Simulation summary

formula	symmetry	system	expt.	method	remark	result
ZrSi2N4	Fd-3m	-	-	revPBE	-	calculated bandgap energy 3.16 eV
SnGeSi	#156	Ga atom occupying a Sn lattice site (Ga$_{\mathrm{Sn}}$) (next to 3 Ge and 1 Si), with 25% gallium	-	PBE	-	electronic DOS in a window of about ±0.4 eV centered on the Fermi energy 0.191 states/eV per atom
HfPdSi	Pnma	-	-	HSEsol	-	calculated bandgap energy 0.00 eV
Y2O3	R-3c	neutral O vacancy, 30-atom cell, O-rich	-	MACE-MPA-0+D3(BJ) (machine-learned potential)	-	energy of formation 6.85 eV
hexagonal WO$_{3}$(11-20)	#191	film 4.9 angstroms in thickness	WO3 (P21/c): work function 6.8 eV (photoemission spectroscopy)	PBEsol	-	work function φ 5.83 eV
TiPtSi$_{2}$	-	(010)-oriented film, around 13 Å in thickness, indices relative to the ordered structure's axes	-	PBE	-	electronic DOS in a window of about ±0.2 eV centered on the Fermi energy 0.515 states/eV per atom
InGaO$_{3}$	#155	-	InGaO3 (β-Ga2O3 type, C2/m): band gap 3.3 eV (approximate)	LDA	-	calculated widest gap in the density of states around E$_{F}$ 1.540 eV; calculated energy gap between occupied and unoccupied states 1.540 eV
BiSbSeTe$_{2}$	#160	2D slab, 1 layer thick	-	PBE+D3(BJ)	doubtful	VBM depth below vacuum 5.63 eV
Co$_{3}$B(001)	#62	film 4.3 angstroms in thickness	-	r²SCAN+rVV10	-	work function φ 5.02 eV
Nb$_{2}$AsP(010)	#44	film 8.5 angstroms in thickness	-	PBEsol	-	mean distance to the closest neighbouring atom 2.506 angstrom; vertical distance between the film's topmost and bottommost nuclei 7.021 angstrom; minimum nearest-neighbour distance 2.450 angstrom
MgCd$_{4}$HgSeS$_{5}$	#8	-	-	PBEsol	-	enthalpy of formation -0.66 eV per atom
HfW$_{2}$CrN$_{2}$(110)	#99	film 4.3 angstroms in thickness	-	PET-OMat-S (machine-learned potential)	-	E$_{surf}$ 1.72 J/m^2
2H-WSSe	-	-	-	PBE+D3(BJ)	-	unit-cell parameter a 3.214 angstrom; c 12.43 angstrom
BSb	-	(110)-oriented film, thickness ≈ 8 Å	-	LDA	-	VBM depth below vacuum 5.06 eV
HfZr$_{2}$N$_{3}$(110)	#139	film 6.8 angstroms in thickness	-	PBE	-	calculated bandgap energy 0.00 eV
Mg2SiGeO6	Cm	-	-	SevenNet-0 (machine-learned potential)	-	mean atomic volume 10.9 Å³ per atom
WTiIr$_{2}$O$_{8}$	#71	neutral Ir-site vacancy (V$_{\mathrm{Ir}}$), 24-atom cell, μ$_{i}$ = μ$_{i}$(pure element)	-	PBEsol	-	energy of formation 0.58 eV
InGaSb2	Cm	Pb substituting for Ga (6-fold site), 1 in 8	-	r²SCAN+rVV10	-	electronic DOS in a window of about ±0.4 eV centered on the Fermi energy 0.383 states/eV per atom
Mn$_{2}$SeTe	#8	neutral Se-site vacancy (V$_{\mathrm{Se}}$), 32-atom cell, μ$_{i}$ = μ$_{i}$(pure element)	-	LDA	doubtful: it includes the strain energy of another functional's geometry	energy of formation 4.86 eV
Ru$_{2}$Pt	#71	-	-	r2SCAN	-	electronic DOS in a window of about ±0.2 eV centered on the Fermi energy 0.776 states/eV per atom; average Fermi velocity 5.059 10⁵ m/s
Cs$_{3}$HBr$_{2}$(11-20)	#187	film 7.3 angstroms in thickness	-	PBE+D3	-	electron affinity χ 0.37 eV
beta-Sn(100)	#141	film 5.9 angstroms in thickness	work function 4.4 eV ((100) face)	revPBE	-	work function φ 3.79 eV
K3RbNi2O4	Amm2	-	-	HSE06	-	highest spin magnetic moment among all atomic sites 1.416 Bohr magnetons
Fe$_{2}$RuPb(110)	#225	film 6.5 angstroms in thickness	-	PBE	-	work function φ 4.28 eV
WSiC$_{2}$	#160	-	-	PBE	-	electronic DOS in a window of about ±0.4 eV centered on the Fermi energy 0.405 states/eV per atom
gamma-GaSe	-	2D slab, 1 layer thick	GaSe (phase not stated): electron affinity 3.35 eV	PBE+D3(BJ)	-	electron affinity χ 3.80 eV
1T-Li$_{2}$MnO$_{2}$	-	N atom occupying an O lattice site (N$_{\mathrm{O}}$), with 16.7% nitrogen	-	PBEsol	doubtful: differences from other cells or methods may come from unequal k-meshes, smearings or other settings	highest spin magnetic moment among all atomic sites 3.753 Bohr magnetons
W$_{6}$C$_{5}$	#12	-	-	r2SCAN	-	unit-cell parameter a 5.292 angstrom; lattice parameter b 9.181 angstrom; c 5.271 angstrom; D$_{calc}$ 15.99 g/cm³; mean distance to the closest neighbouring atom 2.149 angstrom; β angle of the conventional unit cell 109.4 degrees
BaSrHfZrO$_{6}$(100)	#82	film 8.8 angstroms in thickness	-	revTPSS	-	electron affinity χ 1.98 eV
TaSn2S5Se	P3m1	Br substituting for S (site 4 of 5), 1 in 20	-	r²SCAN+D3(BJ)	-	substitution energy E$_{sub}$ -0.32 eV
Y3ScHfZrO10	No. 8	-	-	PBE	-	m$_{h}$* (harmonic average over directions) 1.771 m0; Y$_{4}$HfZrO$_{10}$–Sc$_{4}$HfZrO$_{10}$ mixing energy (Amm2 endmembers as reference) 13.69 meV per atom
SnSi3	Pmma	-	-	PBE	-	mean atomic volume 23.8 Å³ per atom